r2SCAN predicts that La₃Zn₂Sn₂ (space group Immm) has a formation energy per atom of -0.73 eV/atom. HSE06 gives BeCdSi₂As₄ (space group I4̄) a calculated min. direct gap of 1.869 eV. HSE06 predicts that WPd8 (space group I4/mmm) has a DOS within ~0.2 eV of EF of 0.400 states/eV per atom. EV93 gives YCuSn₂S₄ (space group P2/m) a calculated electronic band gap of 0.65 eV.